First-principles data

compound, space group, method, remark, energy of formation [eV/atom]
Ni3 Pt2 Ru3, "P4mm, No. 99", rSCAN, doubtful: it includes the strain energy of another functional's geometry, 0.0
Cd1 Li1 Pd1 Sn1, "F-43m, No. 216", PET-MAD-S 1.6 (machine-learned potential), -, -0.5
Mo1 S1 Se3 Ti1, "P3m1, No. 156", PET-OMAD-S (machine-learned potential), doubtful: it includes the strain energy of another functional's geometry, -0.9
Cd1 Ni1 O10 V3, "C2/m, No. 12", PBE+U, -, -1.9